Compound & System & Method & Remark & Result \\
\hline
single gas-phase pair of neutral Mg and Hg atoms & lowest-energy electronic solution found, head-on encounter, energy as ECM & scalar-relativistic PBE0 & not checked against measurements & distance of closest approach (at 1000 eV) 0.560 Å; distance of closest approach (at 3000 eV) 0.3875 Å \\
single gas-phase pair of neutral C and Ni atoms & lowest-energy electronic solution found, head-on encounter, energy as ECM & scalar-relativistic PBE0 & not checked against measurements & distance of closest approach (at 1 eV) 1.229 Å; distance of closest approach (at 3 eV) 1.174 Å; distance of closest approach (at 10 eV) 1.051 Å; distance of closest approach (at 30 eV) 0.886 Å; distance of closest approach (at 100 eV) 0.690 Å; distance of closest approach (at 300 eV) 0.524 Å \\